{"compound": "monoclinic HfO2", "system": "F–Nb complex (F_i–Nb_Hf), charge -2, spin 1, about C1 symmetry, nucleus: O with 2 Hf at 2.00 to 2.01 Å and 1 Nb at 2.09 Å, 2.09 Å from the atom with the most spin", "method": "HSE06", "principal ¹⁷O hyperfine value (smallest in size) [MHz]": 0.67, "principal ¹⁷O hyperfine value (middle in size) [MHz]": 3.26, "principal ¹⁷O hyperfine value (largest in size) [MHz]": 6.12, "core-polarization part of the isotropic ¹⁷O hyperfine coupling [MHz]": 1.02}
{"compound": "alpha-Al2O3", "space_group": "R-3c, #167", "system": "Tc substitutional on Al (TcAl), charge -1, spin 1/2, about C3 symmetry, nucleus: O with 3 Al at 1.81 to 1.98 Å and 1 Tc at 2.10 Å, 2.1 Å from the atom with the most spin, mean of 3 alike", "method": "HSE06", "principal ¹⁷O hyperfine value (smallest in size) [MHz]": 2.59, "principal ¹⁷O hyperfine value (middle in size) [MHz]": 3.22, "principal ¹⁷O hyperfine value (largest in size) [MHz]": -6.99, "core-polarization part of the isotropic ¹⁷O hyperfine coupling [MHz]": 1.54}
{"compound": "monoclinic ZrO2", "system": "Y–Nb complex (YZr–NbZr), charge -1, spin 1/2, about C1 symmetry, nucleus: O with 1 Nb at 2.01 Å, 1 Zr at 2.02 Å and 1 Y at 2.19 Å, 2.01 Å from the atom with the most spin", "method": "HSE06", "principal ¹⁷O hyperfine value (smallest in size) [MHz]": -1.56, "principal ¹⁷O hyperfine value (middle in size) [MHz]": 4.02, "principal ¹⁷O hyperfine value (largest in size) [MHz]": 5.01, "core-polarization part of the isotropic ¹⁷O hyperfine coupling [MHz]": -0.58}